Ag3SbO4 [P-43n], +2% uniaxial strain along [110] by HSE06 hybrid DFT -> strain energy 0.316 meV atom⁻¹, uniaxial stress (tension positive) 0.427 GPa
In5AlP6 [P3m1] by PET-OMAD-S (machine-learned potential) -> formation energy from the elements -0.25 eV per atom
Ba2RuSnO6 [#123] by HSE06 hybrid DFT (remark: doubtful) -> formation energy from the elements -2.01 eV per atom
Hf2ZrSe4S2 [#8] by optB88-vdW -> harmonic average of the effective mass of holes over crystal directions 0.694 m0
InAl5As3P3 [#156] by HSE06 hybrid DFT -> computed min. direct gap 2.046 eV, harmonic average of the effective mass of holes over crystal directions 0.314 m0
K2NaLiZn2O4 [Cm] by HSE06 hybrid DFT -> computed min. direct gap 3.327 eV
Mg2CdSc6In3 [#12] by r2SCAN meta-GGA (remark: doubtful: the cell and its end members may not have kept one structure) -> ΔH_mix relative to MgSc2In (P4/mmm) and CdSc2In (P4/mmm) 5.466 meV atom⁻¹
HfPdZn2 [#216] by rSCAN -> electronic DOS in a window of about ±0.2 eV centered on the Fermi energy 0.382 states/eV per atom, mean magnitude of the group velocity on the Fermi surface 5.111 10⁵ m/s